Calculated properties

When the (010) surface of ScTi2N2 (Immm) (6.2 Å film) is calculated with r2SCAN meta-GGA, the mean nearest-neighbor separation is 2.076 Å, the film thickness (nucleus to nucleus) is 4.288 Å and the minimum nearest-neighbour distance is 2.004 Å.
When a substitutional Bi impurity at the Te site (Bi<sub>Te</sub>) (site 2 of 2) in Al<sub>2</sub>CaTe<sub>4</sub> (Cccm) (1/16 substitution) is calculated with TASK, the total magnetic moment per cell is 1 μ_B and the largest local magnetic moment (spin contribution) is 0.285 μ_B.
We ran r2SCAN+rVV10 on a neutral C interstitial (C<sub>i</sub>) in Co<sub>2</sub>CrW (P4/mmm) (32-atom simulation cell, with respect to the elemental phases) and found that its E<sub>form</sub> is -0.11 eV.
We ran PET-OMat-S+D3(BJ) (machine-learned potential) on a substitutional Au impurity at the Be site (Au<sub>Be</sub>) in ZnBe<sub>3</sub>Te<sub>4</sub> (P-43m) (1/12 substitution) and found that its substitutional energy is 0.88 eV.
When Lu<sub>2</sub>S<sub>2</sub>Te (Immm) is calculated with r2SCAN+D3(BJ)-ATM+SOC, the effective mass of electrons is 0.35 m0.
We ran r2SCAN+rVV10 on the (100) facet of rammelsbergite (nickel diarsenide) (9.5 Å thick) and found that its work function is 4.90 eV.
We ran DFT-LDA on TaNbMo2As8 (Pm) (remark: doubtful: it includes the strain energy of another functional's geometry) and found that its mixing energy relative to NbMoAs<sub>4</sub> and TaMoAs<sub>4</sub> in the P2/m structure is 0.104 meV atom⁻¹.
When the (001) facet of IrBaP (Cmce) (11.5 Å thick) is calculated with GGA-PBEsol, the work function is 4.02 eV.
We ran r2SCAN+SOC on the (100) surface of LaPt2B2C (I4/mmm) (3.8 Å film) and found that its average DOS within approximately ±0.2 eV of the Fermi level is 0.350 states/eV per atom.
When a neutral Ni vacancy (Vac<sub>Ni</sub>) in NiCoRuV (Pmmm) (32-atom simulation cell, with respect to the elemental phases) is calculated with r2SCAN meta-GGA (remark: doubtful), the E<sub>form</sub> is 2.26 eV.
When ordered Al<sub>0.4</sub>Ga<sub>0.6</sub>P<sub>0.4</sub>As<sub>0.6</sub> (Cm) is calculated with mBEEF (remark: doubtful), the effective mass of electrons is 0.20 m0.
When CuRh<sub>3</sub>Mg<sub>4</sub> (I4/mmm) is calculated with HSE06 hybrid DFT, the calculated bandgap is 0.00 eV.
When the (101) surface of NiGe4 (P4/nbm) (7.6 Å film) is calculated with r2SCAN meta-GGA (remark: doubtful), the surface energy σ is 0.53 J/m2.
When a substitutional Hf impurity at the Ti site (Hf<sub>Ti</sub>) in Al<sub>2</sub>CuPtTi<sub>2</sub> (P-6m2) (1/16 substitution) is calculated with GGA-PBEsol (remark: doubtful), the substitutional energy is 0.01 eV.
When a neutral Sb vacancy (V<sub>Sb</sub>) in ordered BiSbSe<sub>0.5</sub>Te<sub>2.5</sub> (C2/m) (cell size N<sub>atoms</sub> = 40) is calculated with rVV10 (remark: doubtful), the total magnetic moment per cell is 0.266 μ_B and the largest local magnetic moment (spin contribution) is 0.040 μ_B.
When a substitutional In impurity at the vanadium site (In<sub>V</sub>) in scandium vanadate (C2/c) (1/4 substitution) is calculated with r2SCAN+D3(BJ)-ATM, the substitutional energy is 7.24 eV.